DFT results

[Ag(NH₃)(OH)]⁰(aq) (linear, spin multiplicity 1) was studied in B3LYP-D4/C-PCM with no outer waters, where its O-H bond length of the most positive H equals 0.969 Å, its zero-point energy equals 130.2 kJ/mol and its coordination number of Ag equals 2. Within B3LYP-D4/C-PCM with no outer waters, [B(C₃H₃O₄)(OH)₂(H₂O)]⁰(aq) (tetrahedral, singlet, ligand bound by 1 carboxyl O, protonated at carboxyl O; ligand, in any protonation state: malonate) is found to have a O-H bond length of the most positive H of 0.975 Å, a zero-point energy of 327.1 kJ/mol and a coordination number of B of 4. Within B3LYP-D4/C-PCM with no outer waters, the aqueous [In(H₃SiO₄)(OH)(H₂O)₄]⁺ ion (octahedral, singlet, ligand bound by 1 O, protonated at O ×3; ligand, in any protonation state: silicate) is found to have a O-H bond length of the most positive H of 0.972 Å, a zero-point energy of 417.4 kJ/mol and a coordination number of In of 6. [ReO₂F₃(H₂O)]⁰(aq) (distorted octahedral coordination, spin singlet) was studied in B3LYP-D4/C-PCM with no outer waters, where its O-H bond length of the most positive H equals 0.973 Å, its zero-point energy equals 100.4 kJ/mol and its coordination number of Re equals 6. Within B3LYP-D4/C-PCM with no outer waters, [Ga(C₂H₃N₃)(H₂O)₅]³⁺(aq) (octahedral, singlet, ligand bound by 1 ring N, protonated at ring N; ligand, in any protonation state: 1,2,4-triazole) is found to have a O-H bond length of the most positive H of 0.974 Å, a zero-point energy of 498.6 kJ/mol and a coordination number of Ga of 6. [CrCl(OH)₂(H₂O)₃]⁰(aq) (octahedral quartet, three unpaired electrons) was studied in B3LYP-D4/C-PCM with no outer waters, where its O-H bond length of the most positive H equals 0.973 Å, its zero-point energy equals 267.3 kJ/mol and its coordination number of Cr equals 6. Within B3LYP-D4/C-PCM with no outer waters, the hydrated C₄H₄O₆²⁻ ion in solution (singlet, protonated at alcohol O ×2; ligand, in any protonation state: L-tartrate) is found to have a O-H bond length of the most positive H of 0.979 Å and a zero-point energy of 233.3 kJ/mol. Within B3LYP-D4/C-PCM with no outer waters, aqueous [InCl2(OH)(H2O)3] (octahedral, singlet) is found to have a O-H bond length of the most positive H of 0.973 Å, a zero-point energy of 229.2 kJ/mol and a coordination number of In of 6. Within B3LYP-D4/C-PCM with no outer waters, aqueous [Hf(C2H4NO2)2(OH)2(H2O)] (pentagonal bipyramidal, singlet, ligand bound by 2 amine N and 2 carboxyl O; ligand, in any protonation state: glycinate) is found to have a O-H bond length of the most positive H of 0.971 Å, a zero-point energy of 495.4 kJ/mol and a coordination number of Hf of 7. [ZrF(OH)₄(H₂O)]− in water (distorted octahedral coordination, spin singlet) was studied in B3LYP-D4/C-PCM with no outer waters, where its O-H bond length of the most positive H equals 0.971 Å, its zero-point energy equals 192.1 kJ/mol and its coordination number of Zr equals 6. [Zr(C₃H₂O₄)₂(H₂O)₄]⁰(aq) (square antiprismatic, singlet, ligand bound by 4 carboxyl O; ligand, in any protonation state: malonate) was studied in B3LYP-D4/C-PCM with no outer waters, where its O-H bond length of the most positive H equals 0.972 Å, its zero-point energy equals 546.1 kJ/mol and its coordination number of Zr equals 8. aqueous [Al(CHO2)(H2O)5]²⁺ (octahedral, singlet, ligand bound by 1 carboxyl O; ligand, in any protonation state: formate) was studied in B3LYP-D4/C-PCM with no outer waters, where its O-H bond length of the most positive H equals 0.972 Å, its zero-point energy equals 397.9 kJ/mol and its coordination number of Al equals 6. [Co(HPO₄)(H₂O)₅]⁰(aq) (octahedral, quartet, ligand bound by 1 phosphoryl O, protonated at phosphoryl O; ligand, in any protonation state: phosphate) was studied in B3LYP-D4/C-PCM with no outer waters (remark: a structure keeps a stray imaginary mode), where its O-H bond length of the most positive H equals 0.971 Å, its zero-point energy equals 395.4 kJ/mol and its coordination number of Co equals 6. [Sb(H₂SiO₄)(OH)₂(H₂O)]− in water (seesaw, singlet, ligand bound by 1 O, protonated at O ×2; ligand, in any protonation state: silicate) was studied in B3LYP-D4/C-PCM with no outer waters, where its O-H bond length of the most positive H equals 0.968 Å, its zero-point energy equals 222.6 kJ/mol and its coordination number of Sb equals 4. Within B3LYP-D4/C-PCM with no outer waters, aqueous [Al(C2O4)(H2O)4]⁺ (octahedral, singlet, ligand bound by 2 carboxyl O; ligand, in any protonation state: oxalate) is found to have a O-H bond length of the most positive H of 0.973 Å, a zero-point energy of 339.6 kJ/mol and a coordination number of Al of 6. aqueous [TiO(NH3)(H2O)4]²⁺ (octahedral, singlet) was studied in B3LYP-D4/C-PCM with no outer waters, where its O-H bond length of the most positive H equals 0.972 Å, its zero-point energy equals 366.5 kJ/mol and its coordination number of Ti equals 6. [Rh(OH)₄(H₂O)₂]− in water (octahedral, S = 0) was studied in B3LYP-D4/C-PCM with no outer waters, where its O-H bond length of the most positive H equals 0.973 Å, its zero-point energy equals 265.1 kJ/mol and its coordination number of Rh equals 6. Within B3LYP-D4/C-PCM with no outer waters, [Cu(C₂H₃N₃)₂(H₂O)₃]2+ in water (square pyramidal, doublet, ligand bound by 2 ring N, protonated at ring N ×2; ligand, in any protonation state: 1,2,4-triazole) is found to have a O-H bond length of the most positive H of 0.972 Å, a zero-point energy of 521.3 kJ/mol and a coordination number of Cu of 5. Within B3LYP-D4/C-PCM with no outer waters, aqueous C6H8NO6⁻ (singlet, protonated at amine N and carboxyl O; ligand, in any protonation state: nitrilotriacetate) is found to have a O-H bond length of the most positive H of 0.977 Å and a zero-point energy of 405.1 kJ/mol. [TaCl₅(H₂O)]⁰(aq) (octahedral, S = 0) was studied in B3LYP-D4/C-PCM with no outer waters, where its O-H bond length of the most positive H equals 0.974 Å, its zero-point energy equals 79.9 kJ/mol and its coordination number of Ta equals 6. [TiOCl₂(H₂O)₃]⁰(aq) (distorted octahedral coordination, spin singlet) was studied in B3LYP-D4/C-PCM with no outer waters (remark: a structure keeps a stray imaginary mode), where its O-H bond length of the most positive H equals 0.971 Å, its zero-point energy equals 208.1 kJ/mol and its coordination number of Ti equals 6. Within B3LYP-D4/C-PCM with no outer waters, [AsO(OH)₂]− in water (trigonal pyramid, spin singlet) is found to have a O-H bond length of the most positive H of 0.974 Å, a zero-point energy of 73.1 kJ/mol and a coordination number of As of 3. [Ru(NH₃)₂(OH)(H₂O)₃]2+ in water (six-coordinate octahedral, total spin 1/2) was studied in B3LYP-D4/C-PCM with no outer waters, where its O-H bond length of the most positive H equals 0.972 Å, its zero-point energy equals 442.2 kJ/mol and its coordination number of Ru equals 6. Within B3LYP-D4/C-PCM with no outer waters, [Ru(C₆H₅O₇)(H₂O)₃]⁰(aq) (octahedral, doublet, ligand bound by 1 alcohol O and 2 carboxyl O, protonated at carboxyl O; ligand, in any protonation state: citrate) is found to have a O-H bond length of the most positive H of 0.972 Å, a zero-point energy of 511.7 kJ/mol and a coordination number of Ru of 6. [Bi(C₆H₅N₃)(OH)(H₂O)₆]2+ in water (distorted dodecahedral, singlet, ligand bound by 1 ring N, protonated at ring N; ligand, in any protonation state: benzotriazole) was studied in B3LYP-D4/C-PCM with no outer waters, where its O-H bond length of the most positive H equals 0.972 Å, its zero-point energy equals 696.6 kJ/mol and its coordination number of Bi equals 8. Within B3LYP-D4/C-PCM with no outer waters, [Ga(C₂F₃O₂)(H₂O)₅]2+ in water (octahedral, singlet, ligand bound by 1 carboxyl O; ligand, in any protonation state: trifluoroacetate) is found to have a O-H bond length of the most positive H of 0.974 Å, a zero-point energy of 408.7 kJ/mol and a coordination number of Ga of 6. Within B3LYP-D4/C-PCM with no outer waters, [La(H₂O)₉]³⁺(aq) (tricapped trigonal prismatic, singlet) is found to have a O-H bond length of the most positive H of 0.970 Å, a zero-point energy of 554.2 kJ/mol and a coordination number of La of 9. Within B3LYP-D4/C-PCM with no outer waters, the aqueous [Ru(C₇H₄O₃)(H₂O)₄]⁺ ion (octahedral, doublet, ligand bound by 1 carboxyl O and 1 phenolic O; ligand, in any protonation state: salicylate) is found to have a O-H bond length of the most positive H of 0.973 Å, a zero-point energy of 525.8 kJ/mol and a coordination number of Ru of 6. [Ag(NH₂OH)(OH)]⁰(aq) (linear, singlet, ligand bound by 1 amine N, protonated at O on N; ligand, in any protonation state: hydroxylamine) was studied in B3LYP-D4/C-PCM with no outer waters, where its O-H bond length of the most positive H equals 0.971 Å, its zero-point energy equals 141.5 kJ/mol and its coordination number of Ag equals 2. [Ag(C₂H₃O₂)(H₂O)₂]⁰(aq) (distorted T-shaped, singlet, ligand bound by 1 carboxyl O; ligand, in any protonation state: acetate) was studied in B3LYP-D4/C-PCM with no outer waters, where its O-H bond length of the most positive H equals 0.971 Å, its zero-point energy equals 252.9 kJ/mol and its coordination number of Ag equals 3. Within B3LYP-D4/C-PCM with no outer waters, aqueous [Cu(CH3S)(H2O)2] (distorted T-shaped, singlet, ligand bound by 1 thiol S; ligand, in any protonation state: methanethiolate) is found to have a O-H bond length of the most positive H of 0.971 Å, a zero-point energy of 224.3 kJ/mol and a coordination number of Cu of 3. [Mo(H₂O)₆]³⁺(aq) (octahedral quartet, three unpaired electrons) was studied in B3LYP-D4/C-PCM with no outer waters, where its O-H bond length of the most positive H equals 0.974 Å, its zero-point energy equals 392.1 kJ/mol and its coordination number of Mo equals 6.